Simulation summary

In experiments on BiSbSe2Te (phase not stated), the band gap is 0.3 eV (single crystal, approximate, bulk gap of topological insulator). BiSbSe2Te (No. 160) was studied in HSE06@PBE (remark: doubtful: the gap is so narrow that the bands may be crossed or inverted), where its theoretical VBM–CBM gap equals 0.03 eV.